DFT results

Q: What does ωB97X-D3(BJ) give for gaseous Nb(tBu)F4⁺ (doublet, cation of: (tert-butyl)tetrafluoroniobium) (remark: the ion is at best metastable)?
A: The maximum bond angle θ(F-Nb-F) is 119 deg.